[PBEsol] NaMg4LaBi4 [P2/m, #10]: a-axis length = 7.651 Å, cell parameter along the b axis = 4.767 Å, c-axis lattice parameter = 8.244 Å, conventional unit-cell parameter β = 90.23 degrees
[PBEsol] L12 La3In(111) slab, 14.7-Å-thick slab (remark: doubtful: it includes the strain energy of another functional's geometry): surface energy σ = 1.0 J/m²
[PET-MAD-S 1.6 (machine-learned potential)] Ta2NbV3N6 [P-6]: incompressibility = 309 GPa
[EAM (force field)] Ti2Ag [I4/mmm]: V/N = 18 Å3/atom
[PBE] Ge4H, sheet, with F for the outermost H: WF = 7.1 eV
[r2SCAN] Ga4AlAs5(010) slab [Cm, #8], 4.0-Å-thick slab: E_vac − E_CBM = 3.6 eV
[r2SCAN+D3(BJ)] CdZnCl2Br2 [Cm, #8], 2D form, layer number N = 1: mean NN distance = 2.556 Å, thickness between the outermost atoms = 3.120 Å, a-axis length = 3.770 Å, cell parameter along the b axis = 6.554 Å
[rev-vdW-DF2] Sn4S3Se5 [P1], In substituting for Sn (site 3 of 4), 1 in 8 (remark: doubtful: it relaxed to a cell whose proportions differ from the given one's by over 8%): substitutional energy = 0.4 eV
[PBEsol] cubic diamond (C), (110) slab, 3.8-Å-thick slab passivated with hydrogen: calculated min. direct gap = 2.782 eV; vs measured: bulk C (diamond, Fd-3m): smallest direct gap 7.3 eV (298 K)
[PBEsol] TiSi, slab model of the (010) surface, around 8 angstroms thick, outermost titanium swapped out for hafnium: density of states N(E) averaged over approximately EF ± 0.2 eV = 0.688 states/eV per atom
[LDA] In3GaSe3S [P3m1, #156], N_S defect, at a (0001) biaxial strain of -3% (ordered structure's axes), site fraction 1/4 (remark: doubtful: it includes the strain energy of another functional's geometry): substitutional energy = 2.4 eV
[PBEsol] HfZrTiN3(010) slab [Imm2, #44], 6.7-Å-thick slab: density of states N(E) averaged over approximately EF ± 0.2 eV = 0.329 states/eV per atom
[PBEsol] La2MnGa6(111) slab [Fm-3m, #225], 5.1-Å-thick slab: WF = 3.4 eV
[PBE] FePd [R-3m, #166], Ni_Pd defect, dopant: Ni, 12.5%: density of states N(E) averaged over approximately EF ± 0.4 eV = 0.927 states/eV per atom, spin polarization near EF = -63.93 %, cell spin magnetic moment = 25.05 μB, maximum local spin moment = 2.819 μB
[LAK] Ag6BiSbSe6 [R3, #146]: reciprocal of the direction-averaged inverse hole effective mass = 0.511 m₀
[r2SCAN] Sn3Si2Ge3 [Cm]: density of states N(E) averaged over approximately EF ± 0.4 eV = 0.128 states/eV per atom, ΔE_mix vs. Cm Sn3Ge5 and Cm Sn3Si5 = -1.967 meV per atom